First-principles data

## cubic Cd8 Cu3 Ir1 (Pm-3m, no. 221)
HSE06 hybrid DFT results
lowest optical phonon at the zone centre (negative if imaginary): 66.16 cm⁻¹

## orthorhombic Ag1 Co1 Cu2 (Pmm2, no. 25)
EAM (force field) results
lowest optical phonon at the zone centre (negative if imaginary): 52.18 cm⁻¹